DFT results

Cd₃Hg₃S₅Se (P3m1) | PET-OMAD-S (machine-learned potential) | ΔHf -0.40 eV per atom
CrNbS₄ (P6̄m2), +1% biaxial strain parallel to (0001) | LDA (VWN) (remark: doubtful) | DOS within ~0.2 eV of EF 0.527 states/eV per atom